First-principles data

When a surface N atom (bonded to 5 Ti, and to Si of the adsorbate; 0.1 Å above the adsorbate-free surface's top heavy atom) beside intact adsorbed SiH3Cl on clean TiN(100) (coverage 0.86 × 10¹⁴ cm⁻²) is calculated with r2SCAN+rVV10 (remark: at best metastable, as a reacted form is lower), the distance from N to its nearest bonded Ti neighbour is 2.17 angstrom, the longest N–Ti bond length is 2.20 angstrom and the N–Si bond length to the adsorbate is 1.97 angstrom.